Q: What does TASK give for nitrogen substituting for oxygen together with added hydrogen near the amorphous Al2O3/amorphous InGa3Zn2O8 interface (in the amorphous InGa3Zn2O8, 0.2 Å away from interface 1) (remark: one site in one model; shallow levels aren't counted; the passivant doesn't stay bonded at the defect; includes a wider rearrangement of the stack; a more oxidized form may be more stable; its depth differs with its charge)?
A: The stable charge state at the VBM of amorphous InGa3Zn2O8 is 6 e and the defect charge state with the Fermi level at the conduction band edge of amorphous InGa3Zn2O8 is 0.00 e.